CuGaGe (space group F-43m), Cd substituting for Ga, 1 in 8 / r2SCAN meta-GGA / length of lattice vector a: 5.826 Å / mean dopant-site bond length (CN = 4): 2.602 Å / ΔV$_{atom}$/V$_{atom}$: 1.412 %
Mo1 O4 Zn1 (space group P2/c, no. 13), Ge$_\text{O}$ (2-fold site), x_Ge = 12.5% / HSE06 hybrid DFT (remark: doubtful: two programs disagree under PBEsol) / average distance from the dopant site to its nearest neighbor: 1.854 Å
Ag4Sn2Se5 (space group C2/m), Sb substituting for Sn, 1 in 6 / HSE06 hybrid DFT / DOS within ~0.4 eV of E$_{F}$: 0.363 states/eV per atom
Ba4Pt8As3P (space group C222) / r2SCAN meta-GGA / atomic volume: 27.3 Å3/atom
(001)-oriented Ca2 H1 N1 surface (space group Fd$\bar{3}$m, no. 227), 12.5 Å thick film / r2SCAN+D3(BJ) / electron affinity χ: 1.26 eV
Au1 Ca2 Ga1 (space group Fm$\bar{3}$m, no. 225) / DFT (PBEsol) / DOS within ~0.2 eV of E$_{F}$: 0.568 states/eV per atom / mean carrier speed at the Fermi energy: 7.616 10⁵ m/s / G$_{H}$: 24.49 GPa / Young's modulus (Voigt–Reuss–Hill average): 63.21 GPa / elastic stiffness constant C$_{11}$: 67.13 GPa / elastic stiffness constant C$_{12}$: 41.87 GPa
N1 Si1 Zr3 (space group Cmcm, no. 63) / MGGAC / calculated bandgap energy: 0.00 eV
hcp In (space group P6$_{3}$/mmc, no. 194) / HSE03 / DOS within ~0.4 eV of E$_{F}$: 0.429 states/eV per atom
YGe2NbO8 (space group I-4m2), Bi substituting for Ge (site 1 of 2), 1 in 6 / WC (remark: doubtful) / total magnetization of the cell: 0.110 μB / largest atomic spin magnetic moment: 0.018 μB
Ge5 Mo1 Si5 W4 (space group Cm, no. 8), neutral V$_\text{Ge}$ (next to 2 Ge, 3 Si and 5 W), 30-atom supercell, elemental reference states / DFT (PBEsol) / defect formation enthalpy ΔH$_{f}$: 1.92 eV
(100)-oriented La2 Mg1 surface (space group Cmcm, no. 63), 7.6 Å thick film / r2SCAN meta-GGA / average distance from each atom to its closest neighbor: 3.420 Å / z$_{max}$ − z$_{min}$ of the slab's atomic positions: 6.071 Å / minimum distance between any two atoms: 3.376 Å
C4 Hf2 Nb1 W1 (space group P$\bar{1}$, no. 2) / HSE06 hybrid DFT / DOS within ~0.4 eV of E$_{F}$: 0.258 states/eV per atom